formula & space group & system & functional & remark & result & measured \\
\hline
ZrNiBi & F-43m & (110) surface plane, film thickness 6.6 Å & DFT (r2SCAN) & - & workfunction 3.99 eV & - \\
Mn2Co4Ga2C & I4/mmm & (101) surface plane, film thickness 12.6 Å & hybrid DFT (HSE06) & doubtful: the cells may be in different spin or electronic states, so their differences needn't come from the stated change & density of electronic states g(E) within roughly 0.2 eV on either side of the Fermi level 0.161 states/eV per atom; spin polarization near EF 84.23 % & - \\
B4PAsSb2 & R3m & - & DFT (PBEsol) & doubtful & electron effective mass 0.31 m0 & - \\
Nb2WAlC2 & P63mc & neutral W-on-Al antisite, 48-atom cell, from the pure elements & r2SCAN+SOC & - & defect formation enthalpy ΔHf 1.84 eV & - \\
LaFI2 & - & Bi substituting for La in a sheet, 1 in 9 & DFT (PBEsol) & - & ionization energy 6.42 eV & - \\
Mg5CuO6 & C2/m & point defect Ag_Cu, 1 out of 4 & r2SCAN+rVV10 & - & max. atomic spin moment ms 0.675 μ_B & - \\
Sc2Ni6Si & - & (0001)-cut slab, roughly 11 angstroms thick, using the ordered phase's crystallographic axes, outermost nickel atoms replaced by iron & hybrid DFT (HSE06) & - & density of electronic states g(E) within roughly 0.2 eV on either side of the Fermi level 0.338 states/eV per atom; spin polarization near EF -7.30 %; max. atomic spin moment ms 3.030 μ_B & - \\
Cs2Ba3Cu2Sb2S10 & P-1 & P substituting for S (site 1 of 5), 1 in 20 & hybrid DFT (HSE06) & - & calculated widest DOS gap near the Fermi level EF 1.198 eV; calculated HOMO-LUMO energy gap ΔEHL 1.041 eV; net spin magnetic moment per cell 1 μ_B; max. atomic spin moment ms 0.268 μ_B & - \\
Pd6Al5 & Immm & (001) surface plane, film thickness 6.4 Å & r2SCAN+rVV10+SOC & doubtful & density of electronic states g(E) within roughly 0.2 eV on either side of the Fermi level 0.388 states/eV per atom & - \\
hexagonal Cu3P & - & neutral point defect V_Cu (site 4 of 4), 24-atom cell, P-rich growth conditions & hybrid DFT (HSE06) & doubtful: it includes the strain energy of another functional's geometry & defect formation enthalpy ΔHf -0.17 eV & - \\
Mn2ZrWO8 & Cmmm & - & HSEsol & not the ground state & max. atomic spin moment ms 3.522 μ_B & - \\
LaCu2Zn10 & P-1 & neutral point defect O_i, 26-atom supercell, referenced to the pure elements & MACE-MPA-0 (machine-learned potential) & - & defect formation enthalpy ΔHf -3.01 eV & - \\
Sr2CaSe3 & Cmcm & - & hybrid DFT (HSE06) & - & ρ_calc 4.241 g cm⁻³; avg. NN distance rNN 3.064 Å; unit-cell edge length a 12.74 Å; b 7.356 Å; length of lattice vector c 7.555 Å; mean bond length at the Ca site for 6-fold coordination 3.053 Å & - \\
Pb2ClF5 & I4mm & - & PET-MAD-S 1.6 (machine-learned potential) & - & V/N 24.7 Å3/atom & - \\
hexagonal WSi2 & - & - & DFT (PBEsol) & - & bulk modulus B0 235 GPa & WSi2 (I4/mmm): bulk modulus = 222 GPa \\
Al6C3N2 & R-3m & point defect In_Al (next to 1 C and 3 N), 1 out of 18 & hybrid DFT (HSE06) & - & substitutional energy 2.39 eV & - \\
Sc3MgO & Pm-3m & - & SevenNet-l3i5 (machine-learned potential) & - & speed of sound (longitudinal, polycrystalline) 6.836 km/s; transverse elastic wave velocity in the polycrystal 3.400 km/s; θD^el 433.1 K & - \\
W2Ti2Mo4Se15S & P1 & - & r2SCAN+D3(BJ) & - & unit-cell edge length a 6.646 Å; b 6.678 Å; length of lattice vector c 13.26 Å & - \\
La6Sb2AsTe3 & P-1 & point defect Ba_La (next to 2 As, 1 Sb and 3 Te), 1 out of 18 & DFT (PBEsol) & - & density of electronic states g(E) within roughly 0.4 eV on either side of the Fermi level 0.424 states/eV per atom & - \\
SrMgLaIn & - & (110)-cut slab, approx. thickness 14 Å, Cd instead of the outermost In & DFT (PBEsol) & - & workfunction 3.01 eV & - \\
BaCuCrTe3 & P21/m & - & DFT (PBEsol) & - & formation enthalpy -0.64 eV atom⁻¹ & - \\
HgZn5S3Te3 & P3m1 & point defect In_Zn (site 1 of 5), 1 out of 15 & DFT-LDA & doubtful: the moment doesn't fit the electron count, so bands are partly filled on this k-mesh & net spin magnetic moment per cell 0.799 μ_B; max. atomic spin moment ms 0.137 μ_B & - \\
ZrPS & C2/m & neutral point defect V_S, 30-atom supercell, referenced to the pure elements & MACE-MPA-0 (machine-learned potential) & - & defect formation enthalpy ΔHf 2.45 eV & - \\
MgY3Ir2RhZn2 & Amm2 & (010) surface plane, film thickness 18.5 Å & hybrid DFT (HSE06) & - & calculated bandgap energy 0.00 eV & - \\
K2NaRhH6 & P-3m1 & neutral point defect K_i, 30-atom supercell, referenced to the pure elements & LAK & doubtful: it includes the strain energy of another functional's geometry & defect formation enthalpy ΔHf 1.36 eV & - \\
SnSi11 & C222 & neutral point defect Li_i, simulation box of 48 atoms & hybrid DFT (HSE06) & - & calculated widest DOS gap near the Fermi level EF 0.935 eV; calculated HOMO-LUMO energy gap ΔEHL 0.000 eV & - \\
W2TiMoTe8 & P3m1 & point defect Bi_Te (site 8 of 8), 1 out of 24 & DFT-LDA & - & density of electronic states g(E) within roughly 0.4 eV on either side of the Fermi level 0.392 states/eV per atom & - \\
Sc5As4S & I4/m & - & PET-OMat-S (machine-learned potential) & - & bulk modulus B0 87 GPa & - \\
Ga7As5Sb2 & P1 & - & DFT (r2SCAN) & - & unit-cell edge length a 4.105 Å; b 7.104 Å; length of lattice vector c 12.29 Å & - \\
KEuPdO3 & C2/m & point defect Hf_Eu, 1 out of 6 & PBE0-1/3 & - & calculated widest DOS gap near the Fermi level EF 2.544 eV; calculated HOMO-LUMO energy gap ΔEHL 0.682 eV; net spin magnetic moment per cell 31 μ_B; max. atomic spin moment ms 6.100 μ_B & - \\
Pd5AuCu4 & Amm2 & - & hybrid DFT (HSE06) & - & V/N 14.0 Å3/atom & - \\
Zr3Pd4Sb4 & P1 & neutral point defect V_Zr (8-fold site), 33-atom supercell, referenced to the pure elements & PET-OMat-S (machine-learned potential) & - & defect formation enthalpy ΔHf 1.94 eV & - \\